We ran PET-OMat-S+D3(BJ) (machine-learned potential) on a two-dimensional crystal of ordered SnS0.25Se1.75 (Cm, monoclinic) (thickness 1 layer) and found that its cleavage energy E_cl is 0.4 J m-2.

We ran rev-vdW-DF2 on N substituting for P in Sc2PAs (R-3m) (1 in 13) and found that its density of states within about 0.4 eV of the Fermi energy is 0.158 states/eV per atom.

We ran r²SCAN on the Co_Ni^× defect (next to 9 Co and 3 Ni) in Co13Ni3 (Amm2, orthorhombic) (32-atom host supercell) and found that its average outward breathing displacement of the defect's nearest neighbours is 0.002 Å and its maximum displacement of a host atom from its unrelaxed position is 0.015 Å.

We ran HSE06 on ordered Mg0.2Cd0.4Hg0.4S (Imm2, orthorhombic) and found that its calculated largest E_g near the Fermi energy is 1.530 eV and its calculated E_LUMO − E_HOMO is 1.530 eV.

When the (100) surface of Ba2Sr4Bi3O2 (I4/mmm, tetragonal) (7.6 Å slab) is calculated with HSE06, the calculated band gap E_g is 0.0 eV.

When the (100) surface of Nb2Pd (Fmmm, orthorhombic) (5.4 Å slab) is calculated with vdW-DF2, the vacuum work function is 3.8 eV.

We ran SOGGA on the (110) surface of GaVO4 (Cmcm) (4.6 Å film) and found that its ionization potential is 8.3 eV.

When the Pb_Si defect (site 5 of 5) in ordered Si0.5Ge0.1Sn0.4 (C2, monoclinic) (1 of 15 replaced) is calculated with HISS, the calculated largest E_g near the Fermi energy is 0.740 eV and the calculated E_LUMO − E_HOMO is 0.740 eV.